Computed values

Formula & System & Theory & Remark & Number of lost slab bonds between the atoms that remain, after relaxing & Newly formed bond count in the slab among the atoms that remain, after relaxation \\
\hline
fluorine-terminated silicon (100) in the 2×1 reconstruction (one F at each end of every dimer) & one impact of a neutral 75 eV Ar atom, normal incidence (polar angle 0°), impact parameter 0.1 Å to the highest atom (F), 0.11 Å to F 1.5 Å above the top and 0.60 Å to Si at the top, slab temperature 0 K & r²SCAN molecular dynamics & not checked against measurements; an atom ended towards the impact's periodic image; the slab is thin for this impact; not converged with the k-mesh; one trajectory, not a mean & 21 & 20 \\